DFT results

DFT-LDA gives YAlO<sub>3</sub> [R-3c] ((0001) biaxial strain, ε = +1.5%) (remark: without LO-TO splitting) a highest zone-center phonon frequency of 759 cm⁻¹.
TPSS predicts that Fe2Pt3PdNi2 [Pmm2] (remark: doubtful: it includes the strain energy of another functional's geometry) has a formation energy of -0.15 eV per atom.
PET-OMAD-S (machine-learned potential) gives a sheet of SnSe<sub>2</sub> (remark: without LO-TO splitting) a highest zone-center phonon frequency of 256 cm⁻¹.
GGA-PBEsol gives FeCo<sub>2</sub>CSn [P4/mmm] ((001) biaxial strain, ε = +1.5%) a density of states within about 0.2 eV of the Fermi level of 0.842 states/eV per atom, a spin polarisation near the Fermi level of -2.09 % and a largest spin moment on one atom of 1.060 μB.